Relaxed structures from a DFT study of these cases:
- an O dangling bond (backed by one Si) with added CH3 near the interface of SiO2 on the polar faces of 4H-SiC
- an O dangling bond (backed by one Si) near the interface of SiO2 on the polar faces of 4H-SiC

They can include metastable forms and reference structures, such as a clean host or a free molecule. Learned potentials proposed many of the starting structures, and made any amorphous part.

A periodic cell (C92H10O63Si120, charge +2, net moment 2 μB), relaxed in r2SCAN:
285
Lattice="11.0972 0 0 -0.4268 11.089 0 -0.8096 0.6209 25.9901" pbc="T T T"
C 4.062 4.623 0.523
C 4.928 1.626 0.644
C 3.174 7.616 0.622
C 10.852 0.103 0.748
C 7.963 1.031 0.721
C 0.962 5.282 0.705
C 6.164 6.85 0.697
C 8.279 9.019 0.69
C 2.318 10.553 0.748
C 1.887 2.376 0.752
C 10.011 3.037 0.772
C 7.029 3.877 0.771
C 9.192 6.045 0.791
C 0.188 8.28 0.792
C 5.304 9.806 0.774
Si 3.624 2.89 1.239
Si 2.757 5.855 1.174
Si 6.587 2.164 1.343
Si 5.738 5.123 1.301
Si 4.879 8.079 1.329
Si 1.901 8.816 1.337
Si 7.029 10.314 1.263
Si 1.458 0.653 1.369
Si 0.596 3.563 1.381
Si 8.733 4.299 1.386
Si -0.223 6.595 1.44
Si 7.849 7.327 1.351
Si 9.981 9.497 1.368
Si 4.031 11.036 1.354
Si 9.632 1.353 1.488
C 2.748 5.832 3.125
C 6.597 2.139 3.229
C 3.62 2.887 3.164
C 5.731 5.1 3.197
C 7.882 7.305 3.228
C 4.881 8.059 3.213
C 1.907 8.794 3.226
C 7.037 10.3 3.184
C 4.036 11.024 3.234
C 1.469 0.659 3.251
C 9.603 1.378 3.323
C 0.618 3.599 3.257
C 8.736 4.345 3.257
C -0.221 6.56 3.282
C 10.003 9.511 3.251
Si 5.308 3.376 3.843
Si 2.339 4.115 3.822
Si 4.449 6.331 3.826
Si 6.591 8.562 3.836
Si 6.17 0.419 3.858
Si 3.185 1.169 3.853
Si 0.21 1.885 3.917
Si 8.298 2.621 3.889
Si 10.443 4.832 3.892
Si 7.438 5.582 3.858
Si 1.499 7.066 3.855
Si 9.582 7.799 3.89
Si 3.608 9.298 3.861
Si 0.621 10.02 3.875
Si 8.727 10.744 3.894
C 5.313 3.37 5.744
C 2.34 4.114 5.735
C 7.444 5.583 5.75
C 4.455 6.329 5.729
C 1.491 7.061 5.75
C 6.595 8.55 5.734
C 6.172 0.408 5.75
C 3.187 1.163 5.754
C 0.202 1.888 5.791
C 8.297 2.622 5.77
C 10.442 4.838 5.771
C 9.587 7.795 5.769
C 3.611 9.291 5.753
C 0.625 10.02 5.768
C 8.727 10.747 5.774
Si 1.486 0.659 6.399
Si 9.583 1.389 6.387
Si 6.587 2.13 6.38
Si 3.612 2.882 6.386
Si 0.638 3.616 6.388
Si 8.729 4.349 6.38
Si 5.732 5.096 6.368
Si 2.763 5.83 6.386
Si -0.218 6.564 6.382
Si 7.871 7.311 6.371
Si 4.887 8.053 6.37
Si 1.911 8.786 6.386
Si 10.015 9.522 6.391
Si 7.018 10.266 6.388
Si 4.039 11.014 6.384
C 1.485 0.665 8.288
C 9.58 1.39 8.265
C 6.58 2.125 8.27
C 3.61 2.881 8.287
C 0.639 3.619 8.272
C 8.731 4.346 8.26
C 5.731 5.099 8.257
C 2.762 5.829 8.284
C -0.218 6.567 8.264
C 7.87 7.316 8.252
C 4.888 8.053 8.263
C 1.91 8.785 8.272
C 10.015 9.526 8.27
C 7.015 10.267 8.275
C 4.036 11.011 8.278
Si 7.872 0.902 8.898
Si 4.873 1.642 8.928
Si 1.91 2.396 8.933
Si 10.033 3.11 8.874
Si 7.005 3.855 8.861
Si 4.037 4.599 8.93
Si 1.058 5.335 8.921
Si 9.16 6.086 8.861
Si 6.164 6.823 8.893
Si 3.191 7.554 8.917
Si 0.201 8.292 8.894
Si 8.301 9.039 8.894
Si 5.309 9.773 8.915
Si 2.335 10.511 8.907
Si -0.655 11.254 8.889
C 7 3.844 10.733
C 9.156 6.08 10.737
C 7.873 0.906 10.806
C 1.906 2.409 10.848
C 10.039 3.1 10.76
C 4.046 4.603 10.845
C 1.058 5.333 10.83
C 6.166 6.826 10.786
C 3.194 7.555 10.823
C 0.196 8.289 10.776
C 8.301 9.044 10.781
C 5.308 9.775 10.819
C 2.33 10.511 10.79
C -0.651 11.255 10.777
C 4.857 1.638 10.858
Si 8.726 4.332 11.238
Si 1.486 0.663 11.403
Si 9.601 1.384 11.384
Si 6.574 2.135 11.391
Si 5.774 5.1 11.415
Si -0.241 6.564 11.395
Si 7.877 7.31 11.382
Si 1.899 8.789 11.414
Si 10.019 9.53 11.385
Si 7.015 10.262 11.433
Si 3.599 2.901 11.527
Si 0.609 3.626 11.491
Si 2.768 5.837 11.477
Si 4.898 8.053 11.467
Si 4.015 10.982 11.476
C 8.716 4.275 13.058
C 1.487 0.666 13.246
C 7.903 7.309 13.249
C 10.026 9.549 13.25
C 6.569 2.121 13.346
C 5.832 5.101 13.299
C -0.266 6.558 13.268
C 1.884 8.79 13.283
C 7.013 10.27 13.325
C 9.601 1.375 13.377
C 2.783 5.853 13.389
C 4.916 8.053 13.406
C 4.006 10.967 13.394
C 3.599 2.922 13.509
C 0.557 3.637 13.466
Si 8.297 2.613 13.567
Si 9.604 7.823 13.84
Si 10.245 4.891 13.94
Si 7.628 5.555 13.875
Si 4.551 6.307 13.947
Si 1.427 7.082 13.905
Si 0.626 10.031 13.883
Si 8.73 10.722 13.924
Si 6.137 0.381 13.968
Si 3.16 1.136 13.985
Si 0.239 1.851 13.975
Si 5.37 3.433 13.992
Si 6.655 8.527 13.964
Si 3.552 9.214 14.032
Si 2.249 4.199 14.106
C 8.906 5.261 15.292
H 1.233 7.16 15.348
O 9.55 7.969 15.469
O 0.685 10.144 15.528
O 6.03 0.483 15.575
O 2.934 0.993 15.607
O 0.395 1.535 15.577
O 5.656 3.661 15.607
O 4.828 6.174 15.565
O 6.991 8.553 15.592
O 3.339 8.981 15.647
O 8.728 10.514 15.556
O 1.954 4.502 15.719
Si 8.484 9.005 16.141
Si 1.496 0.493 16.217
H 8.912 5.415 16.366
H 10.333 3.397 16.461
Si 5.238 4.934 16.542
O 2.501 6.785 17.043
Si 6.194 0.787 17.148
Si 2.453 5.18 17.132
Si 3.096 8.29 17.112
O 7.459 1.777 17.308
O 3.907 4.517 17.349
H 0.64 2.901 17.4
C -0.409 3.146 17.462
O 4.882 1.538 17.749
O 6.243 5.365 17.721
O 8.751 8.948 17.706
O 4.554 8.213 17.779
O 1.167 11.503 17.82
O 6.044 10.444 17.855
O 10.007 2.017 17.976
H -0.531 4.017 18.096
O 2.097 9.131 18.07
Si 8.488 2.236 18.462
O 1.657 4.785 18.479
Si 5.557 9.115 18.649
O 8.348 3.825 18.735
O 8.869 6.488 18.767
Si 1.46 10.343 18.944
Si 8.361 8.018 18.971
O 6.758 8.135 19.079
Si 4.538 2.273 19.162
O 2.966 2.636 19.297
Si 5.78 5.132 19.308
O 5.442 3.558 19.466
Si 8.523 5.154 19.638
O 0.046 10.025 19.647
Si 1.928 3.784 19.738
H 4.659 5.988 19.686
O 8.15 1.331 19.759
O 4.808 9.595 19.979
O 0.513 3.139 20.203
O 2.474 10.722 20.169
O 4.958 1.203 20.29
O 7.057 5.43 20.272
O 9.035 8.616 20.296
O 9.68 4.908 20.732
Si 4.027 10.811 20.671
Si -1.003 9.705 20.832
O 2.495 4.619 21.028
Si 8.663 1.147 21.28
Si -0.564 3.654 21.314
O 9.273 10.994 21.362
O 9.497 2.483 21.687
O 1.06 6.691 21.778
O -0.212 9.034 22.075
O 7.347 0.934 22.222
O 4.488 10.704 22.224
Si 1.635 5.246 22.251
O 0.356 4.248 22.538
Si 0.197 7.647 22.758
Si 5.613 11.525 23.064
O 9.956 6.812 23.2
O 2.472 5.525 23.609
O 5.235 1.571 23.86
O 8.822 4.456 24.095
O 1.129 7.928 24.062
O 4.091 3.699 24.223
O 9.762 2.023 24.299
O 5.074 5.975 24.322
O 3.942 8.177 24.266
O 6.693 8.219 24.284
O 2.402 10.113 24.334
O 8.707 10.364 24.327
O 6.147 10.625 24.29
O 0.001 11.223 24.325
O 2.616 1.581 24.362
Si 9.582 5.871 24.443
Si 3.672 5.17 24.63
Si 4.069 2.202 24.744
Si 5.323 7.501 24.811
Si 2.446 8.556 24.755
Si 7.313 9.66 24.818
Si 1.501 11.311 24.889
Si 9.633 11.615 24.866
Si 8.797 3.109 25.03
O 7.448 2.122 25.324
O -0.11 5.692 25.29
O 8.558 6.757 25.362
H 0.999 3.012 25.647
H 6.25 4.487 25.666
H -0.64 8.849 25.687
H 4.463 10.436 25.671

A periodic cell (C92H10O63Si120), relaxed in r2SCAN:
285
Lattice="11.0972 0 0 -0.4268 11.089 0 -0.8096 0.6209 25.9901" pbc="T T T"
C 4.066 4.632 0.526
C 4.93 1.634 0.645
C 3.172 7.623 0.627
C 7.961 1.039 0.731
C 0.972 5.3 0.724
C 6.158 6.861 0.7
C 8.274 9.026 0.695
C 10.85 0.111 0.754
C 1.888 2.381 0.755
C 10.015 3.05 0.778
C 7.034 3.888 0.775
C 9.182 6.065 0.812
C 0.183 8.287 0.797
C 5.303 9.814 0.778
C 2.317 10.558 0.752
Si 3.626 2.895 1.24
Si 2.754 5.851 1.172
Si 6.596 2.173 1.343
Si 5.742 5.129 1.301
Si 7.853 7.32 1.349
Si 4.878 8.083 1.331
Si 1.895 8.816 1.339
Si 7.033 10.319 1.266
Si 1.459 0.66 1.373
Si 0.606 3.577 1.378
Si 8.739 4.315 1.387
Si -0.226 6.584 1.431
Si 9.982 9.498 1.369
Si 4.033 11.04 1.357
Si 9.633 1.363 1.488
C 2.75 5.84 3.125
C 6.595 2.148 3.23
C 3.62 2.894 3.164
C 5.731 5.109 3.197
C 7.876 7.317 3.231
C 4.878 8.069 3.214
C 1.905 8.802 3.227
C 7.034 10.309 3.186
C 4.034 11.033 3.236
C 1.468 0.666 3.254
C 9.602 1.385 3.324
C 0.619 3.606 3.257
C 8.736 4.353 3.259
C -0.222 6.569 3.284
C 10 9.519 3.251
Si 5.311 3.383 3.841
Si 2.34 4.122 3.819
Si 4.449 6.338 3.822
Si 1.496 7.069 3.848
Si 6.592 8.568 3.833
Si 6.171 0.426 3.856
Si 3.184 1.175 3.854
Si 0.21 1.893 3.915
Si 8.299 2.629 3.886
Si 10.446 4.841 3.888
Si 7.44 5.592 3.854
Si 9.582 7.802 3.884
Si 3.607 9.304 3.861
Si 0.619 10.024 3.875
Si 8.726 10.748 3.892
C 6.171 0.414 5.749
C 5.313 3.377 5.741
C 2.343 4.122 5.731
C 7.443 5.593 5.745
C 4.454 6.34 5.726
C 1.494 7.07 5.744
C 6.59 8.562 5.733
C 3.184 1.169 5.756
C 0.201 1.894 5.79
C 8.297 2.628 5.766
C 10.444 4.846 5.767
C 9.585 7.804 5.766
C 3.608 9.301 5.756
C 0.622 10.026 5.77
C 8.725 10.752 5.773
Si 1.482 0.666 6.401
Si 9.579 1.392 6.384
Si 6.586 2.134 6.376
Si 3.613 2.889 6.385
Si 0.64 3.625 6.38
Si 8.729 4.358 6.372
Si 5.73 5.108 6.361
Si 2.762 5.84 6.381
Si -0.216 6.575 6.37
Si 7.866 7.324 6.362
Si 4.885 8.064 6.369
Si 1.908 8.794 6.386
Si 10.011 9.528 6.396
Si 7.016 10.275 6.392
Si 4.038 11.023 6.387
C 8.732 4.355 8.249
C 5.726 5.109 8.245
C -0.212 6.579 8.247
C 7.863 7.33 8.237
C 1.48 0.668 8.29
C 9.577 1.39 8.256
C 6.581 2.125 8.258
C 3.614 2.884 8.284
C 0.645 3.626 8.259
C 2.759 5.838 8.28
C 4.887 8.062 8.264
C 1.908 8.793 8.276
C 10.012 9.532 8.279
C 7.015 10.278 8.283
C 4.037 11.02 8.283
Si 6.993 3.856 8.839
Si 9.163 6.112 8.83
Si 7.873 0.916 8.915
Si 4.882 1.651 8.94
Si 1.911 2.4 8.927
Si 10.04 3.105 8.853
Si 4.033 4.606 8.921
Si 1.053 5.344 8.915
Si 6.165 6.829 8.89
Si 3.189 7.561 8.917
Si 0.198 8.299 8.902
Si 8.297 9.045 8.904
Si 5.31 9.782 8.921
Si 2.334 10.519 8.911
Si -0.664 11.263 8.907
C 10.052 3.093 10.714
C 6.985 3.847 10.69
C 9.162 6.118 10.679
C 7.875 0.92 10.823
C 1.909 2.407 10.836
C 4.036 4.606 10.831
C 1.051 5.34 10.827
C 6.166 6.828 10.786
C 3.194 7.56 10.824
C 0.194 8.293 10.793
C 8.295 9.044 10.799
C 5.311 9.782 10.825
C 2.332 10.517 10.795
C -0.668 11.27 10.797
C 4.879 1.651 10.871
Si 8.733 4.353 11.108
Si 1.478 0.664 11.402
Si 5.769 5.091 11.393
Si -0.258 6.56 11.405
Si 7.881 7.299 11.394
Si 1.9 8.794 11.418
Si 10.013 9.54 11.401
Si 7.019 10.279 11.446
Si 9.584 1.422 11.451
Si 6.605 2.163 11.454
Si 3.599 2.9 11.516
Si 0.605 3.62 11.468
Si 2.763 5.838 11.469
Si 4.902 8.058 11.465
Si 4.023 10.997 11.478
C 8.738 4.338 12.832
C 1.486 0.658 13.248
C 5.811 5.08 13.271
C -0.287 6.532 13.308
C 7.897 7.272 13.291
C 1.884 8.789 13.29
C 10.014 9.553 13.272
C 7.019 10.28 13.338
C 9.578 1.448 13.418
C 6.619 2.177 13.387
C 0.563 3.619 13.428
C 2.78 5.853 13.384
C 4.918 8.055 13.406
C 4.022 10.981 13.396
C 3.582 2.92 13.495
Si 7.629 5.44 13.799
Si 8.354 2.876 13.886
Si 10.191 4.792 13.863
Si 4.556 6.301 13.929
Si 1.419 7.074 13.907
Si 9.592 7.813 13.86
Si 0.622 10.029 13.884
Si 8.73 10.777 13.94
Si 6.165 0.431 13.97
Si 3.16 1.136 13.973
Si 0.227 1.845 13.967
Si 5.355 3.415 13.979
Si 6.658 8.527 13.972
Si 3.56 9.224 14.027
Si 2.237 4.194 14.087
C 8.691 4.42 15.152
H 1.245 7.166 15.351
O 9.527 7.941 15.494
O 0.69 10.149 15.534
O 6.032 0.462 15.588
O 2.954 0.986 15.603
O 0.426 1.556 15.579
O 5.567 3.646 15.609
O 4.82 6.179 15.557
O 6.978 8.567 15.608
O 8.731 10.517 15.573
O 1.967 4.497 15.716
O 3.348 8.989 15.651
Si 8.478 9.008 16.141
Si 1.51 0.501 16.206
H 8.65 4.472 16.238
H -0.562 3.377 16.524
Si 5.22 4.936 16.529
O 2.487 6.793 17.05
Si 6.183 0.779 17.149
Si 2.444 5.186 17.126
Si 3.097 8.292 17.105
O 7.434 1.779 17.331
O 3.904 4.556 17.385
C -0.322 3.086 17.541
H 0.715 2.786 17.577
O 6.252 5.35 17.699
O 8.741 8.964 17.713
O 4.864 1.52 17.753
O 4.551 8.205 17.788
O 1.183 11.505 17.817
O 6.036 10.445 17.879
O 9.999 1.973 17.956
O 2.106 9.133 18.077
H -0.469 3.937 18.19
Si 8.493 2.233 18.453
O 1.651 4.794 18.483
O 8.388 3.828 18.715
Si 5.553 9.109 18.656
O 8.883 6.502 18.771
Si 1.468 10.348 18.941
Si 8.361 8.027 18.969
O 6.756 8.13 19.089
Si 4.543 2.269 19.161
O 2.978 2.654 19.311
Si 5.797 5.12 19.284
O 5.466 3.545 19.452
Si 8.546 5.156 19.621
Si 1.936 3.801 19.745
H 4.683 5.975 19.681
O 0.054 10.029 19.65
O 8.15 1.354 19.77
O 4.804 9.586 19.99
O 0.536 3.135 20.232
O 2.479 10.727 20.172
O 4.961 1.203 20.293
O 7.074 5.415 20.25
O 9.031 8.631 20.296
O 9.699 4.91 20.72
Si 4.032 10.811 20.678
Si -1 9.713 20.833
O 2.499 4.647 21.029
Si 8.668 1.161 21.286
Si -0.552 3.663 21.327
O 9.281 11.009 21.355
O 9.506 2.494 21.694
O 1.056 6.706 21.783
O -0.217 9.039 22.078
O 7.35 0.944 22.223
O 4.499 10.71 22.228
Si 1.641 5.267 22.261
O 0.367 4.262 22.545
Si 0.189 7.653 22.773
Si 5.617 11.54 23.076
O 9.954 6.817 23.209
O 2.484 5.548 23.608
O 5.23 1.594 23.847
O 8.832 4.463 24.093
O 1.125 7.937 24.067
O 4.075 3.707 24.219
O 9.767 2.034 24.303
O 5.074 5.985 24.322
O 3.934 8.179 24.267
O 6.673 8.246 24.276
O 2.394 10.117 24.334
O 8.703 10.379 24.327
O 6.151 10.65 24.301
O -0.001 11.234 24.328
O 2.621 1.58 24.361
Si 9.585 5.882 24.471
Si 3.674 5.18 24.644
Si 4.067 2.212 24.752
Si 5.319 7.511 24.822
Si 2.442 8.562 24.771
Si 7.311 9.672 24.832
Si 1.499 11.316 24.9
Si 9.631 11.627 24.879
Si 8.801 3.123 25.04
O 7.453 2.136 25.322
O -0.099 5.669 25.284
O 8.538 6.762 25.353
H 1 3.015 25.65
H 6.255 4.501 25.67
H -0.645 8.86 25.692
H 4.46 10.444 25.676

A periodic cell (C92H10O63Si120, charge +2), relaxed in r2SCAN:
285
Lattice="11.0972 0 0 -0.4268 11.089 0 -0.8096 0.6209 25.9901" pbc="T T T"
C 4.069 4.63 0.526
C 4.932 1.633 0.647
C 3.175 7.62 0.627
C 7.963 1.036 0.733
C 0.974 5.298 0.724
C 6.161 6.859 0.701
C 8.277 9.023 0.696
C 10.852 0.11 0.754
C 1.89 2.38 0.757
C 10.016 3.047 0.78
C 7.037 3.886 0.778
C 9.185 6.062 0.815
C 0.185 8.285 0.799
C 5.306 9.811 0.781
C 2.319 10.556 0.753
Si 3.629 2.895 1.234
Si 2.757 5.85 1.166
Si 6.598 2.171 1.339
Si 5.745 5.127 1.295
Si 7.856 7.317 1.345
Si 4.881 8.08 1.327
Si 1.898 8.813 1.332
Si 7.036 10.316 1.261
Si 1.461 0.657 1.366
Si 0.607 3.575 1.374
Si 8.741 4.312 1.385
Si -0.223 6.581 1.428
Si 9.984 9.496 1.364
Si 4.035 11.039 1.351
Si 9.636 1.361 1.485
C 2.753 5.838 3.13
C 6.598 2.147 3.234
C 3.622 2.893 3.167
C 5.735 5.106 3.201
C 7.879 7.313 3.235
C 4.882 8.066 3.218
C 1.908 8.799 3.228
C 7.037 10.306 3.192
C 4.038 11.031 3.237
C 1.47 0.664 3.254
C 9.604 1.384 3.328
C 0.62 3.605 3.261
C 8.739 4.351 3.265
C -0.219 6.566 3.288
C 10.002 9.516 3.254
Si 6.174 0.425 3.849
Si 3.187 1.172 3.842
Si 5.314 3.381 3.834
Si 2.341 4.12 3.813
Si 7.443 5.589 3.85
Si 4.453 6.334 3.816
Si 1.498 7.066 3.842
Si 6.597 8.565 3.828
Si 0.213 1.891 3.909
Si 8.302 2.627 3.883
Si 10.448 4.838 3.885
Si 9.585 7.799 3.877
Si 3.61 9.301 3.851
Si 0.622 10.021 3.864
Si 8.73 10.748 3.887
C 5.317 3.375 5.746
C 2.341 4.117 5.738
C 4.459 6.333 5.734
C 1.492 7.066 5.75
C 6.597 8.557 5.74
C 6.175 0.416 5.754
C 3.187 1.166 5.752
C 0.203 1.892 5.795
C 8.301 2.628 5.777
C 10.444 4.843 5.777
C 7.447 5.589 5.756
C 9.588 7.801 5.771
C 3.611 9.298 5.754
C 0.626 10.023 5.766
C 8.73 10.754 5.78
Si 1.487 0.661 6.383
Si 9.585 1.396 6.382
Si 6.589 2.138 6.373
Si 3.615 2.884 6.367
Si 0.638 3.62 6.379
Si 8.732 4.355 6.371
Si 5.736 5.1 6.357
Si 2.763 5.837 6.367
Si -0.218 6.571 6.367
Si 7.874 7.319 6.358
Si 4.887 8.062 6.353
Si 1.91 8.792 6.371
Si 10.016 9.527 6.379
Si 7.019 10.274 6.377
Si 4.041 11.022 6.371
C 1.487 0.662 8.282
C 9.584 1.397 8.277
C 6.588 2.134 8.28
C 3.616 2.878 8.277
C 0.638 3.619 8.282
C 8.735 4.352 8.271
C 5.736 5.098 8.267
C 2.76 5.836 8.275
C -0.22 6.571 8.267
C 7.875 7.321 8.258
C 4.887 8.062 8.258
C 1.909 8.789 8.272
C 10.018 9.53 8.273
C 7.018 10.277 8.278
C 4.041 11.019 8.279
Si 7.876 0.911 8.9
Si 4.884 1.649 8.925
Si 1.918 2.388 8.905
Si 10.028 3.115 8.878
Si 7.018 3.857 8.863
Si 4.025 4.598 8.892
Si 1.058 5.342 8.901
Si 9.163 6.088 8.853
Si 6.161 6.833 8.864
Si 3.19 7.56 8.898
Si 0.202 8.295 8.886
Si 8.304 9.051 8.875
Si 5.311 9.782 8.901
Si 2.339 10.514 8.893
Si -0.653 11.258 8.885
C 7.88 0.916 10.817
C 1.925 2.39 10.818
C 10.036 3.107 10.798
C 7.021 3.856 10.77
C 4.015 4.597 10.812
C 1.055 5.336 10.822
C 9.156 6.083 10.758
C 6.159 6.836 10.77
C 3.193 7.559 10.815
C 0.197 8.286 10.789
C 8.303 9.063 10.781
C 5.311 9.784 10.815
C 2.338 10.511 10.785
C -0.651 11.258 10.78
C 4.883 1.65 10.872
Si 8.746 4.339 11.275
Si 5.725 5.098 11.315
Si 7.873 7.34 11.317
Si 1.491 0.654 11.386
Si 9.598 1.38 11.416
Si 6.604 2.141 11.441
Si 0.648 3.604 11.43
Si -0.237 6.563 11.393
Si 4.889 8.071 11.447
Si 1.905 8.795 11.405
Si 10.025 9.535 11.383
Si 7.011 10.282 11.428
Si 3.605 2.891 11.505
Si 2.759 5.846 11.453
Si 4.021 10.993 11.468
C 1.497 0.651 13.234
C 8.658 4.408 13.191
C 5.709 5.104 13.213
C 7.871 7.364 13.25
C -0.27 6.538 13.318
C 1.883 8.795 13.28
C 10.022 9.531 13.258
C 7.01 10.297 13.325
C 9.615 1.383 13.358
C 6.614 2.156 13.39
C 0.629 3.582 13.358
C 2.761 5.863 13.376
C 4.9 8.075 13.391
C 4.015 10.982 13.391
C 3.605 2.921 13.507
Si 7.385 5.664 13.45
Si 10.433 4.797 13.828
Si 8.354 2.626 13.863
Si 4.495 6.346 13.926
Si 1.438 7.101 13.921
Si 9.597 7.815 13.861
Si 0.627 10.03 13.881
Si 8.735 10.731 13.924
Si 6.142 0.41 13.98
Si 3.162 1.132 13.981
Si 0.251 1.822 13.953
Si 5.369 3.418 13.984
Si 6.61 8.585 13.971
Si 3.545 9.237 14.032
Si 2.269 4.194 14.084
C 9.054 4.064 14.844
H 1.241 7.189 15.36
O 4.831 6.194 15.525
O 9.478 7.903 15.482
O 0.674 10.155 15.524
O 6.031 0.459 15.587
O 2.939 0.987 15.601
O 0.418 1.563 15.562
O 5.706 3.723 15.571
H 8.457 4.63 15.568
O 6.958 8.571 15.589
O 3.339 8.983 15.644
O 8.735 10.494 15.552
O 1.906 4.516 15.684
Si 1.498 0.502 16.217
Si 8.456 8.999 16.151
H -0.617 3.405 16.534
Si 5.226 4.963 16.522
O 2.509 6.782 17.02
Si 2.432 5.176 17.111
Si 3.094 8.292 17.115
Si 6.194 0.769 17.16
O 7.456 1.764 17.301
O 3.887 4.499 17.275
H 0.699 2.809 17.536
C -0.342 3.099 17.542
O 4.876 1.521 17.737
O 6.225 5.396 17.696
O 8.732 8.952 17.708
O 4.552 8.211 17.778
O 1.169 11.501 17.816
O 6.051 10.429 17.864
O 10 1.978 17.959
O 2.089 9.129 18.063
H -0.469 3.942 18.205
Si 8.489 2.235 18.454
O 1.664 4.787 18.468
O 8.367 3.837 18.667
O 8.877 6.494 18.747
Si 5.554 9.106 18.664
Si 8.359 8.014 18.979
Si 1.458 10.342 18.951
O 6.753 8.119 19.083
Si 4.544 2.267 19.151
O 2.981 2.656 19.284
Si 5.795 5.129 19.295
O 5.464 3.552 19.407
Si 8.548 5.146 19.604
O 0.044 10.023 19.645
Si 1.94 3.795 19.746
H 4.667 5.97 19.682
O 8.134 1.364 19.765
O 4.8 9.592 19.983
O 0.54 3.126 20.216
O 7.08 5.412 20.243
O 2.48 10.727 20.162
O 4.963 1.203 20.279
O 9.035 8.616 20.295
O 9.705 4.89 20.689
Si 4.03 10.815 20.682
Si -1.005 9.706 20.84
O 2.503 4.648 21.017
Si 8.659 1.159 21.286
Si -0.545 3.652 21.32
O 9.264 11 21.339
O 9.509 2.486 21.682
O 1.057 6.706 21.777
O -0.216 9.037 22.078
O 7.344 0.944 22.219
O 4.496 10.715 22.226
Si 1.644 5.268 22.256
O 0.372 4.258 22.53
Si 0.192 7.65 22.774
Si 5.617 11.539 23.081
O 9.958 6.811 23.208
O 2.488 5.545 23.601
O 5.232 1.59 23.853
O 8.833 4.461 24.095
O 1.13 7.934 24.067
O 4.079 3.706 24.219
O 9.767 2.032 24.301
O 5.079 5.982 24.323
O 3.94 8.178 24.268
O 6.681 8.239 24.277
O 2.4 10.116 24.335
O 8.705 10.376 24.327
O 6.152 10.643 24.3
O 0.001 11.23 24.328
O 2.62 1.581 24.363
Si 9.587 5.88 24.471
Si 3.677 5.179 24.639
Si 4.067 2.211 24.751
Si 5.324 7.508 24.818
Si 2.447 8.561 24.766
Si 7.315 9.666 24.828
Si 1.501 11.314 24.897
Si 9.633 11.625 24.875
Si 8.802 3.12 25.038
O 7.456 2.131 25.326
O -0.097 5.664 25.286
O 8.544 6.761 25.358
H 1.003 3.015 25.651
H 6.259 4.5 25.673
H -0.644 8.856 25.694
H 4.465 10.44 25.678
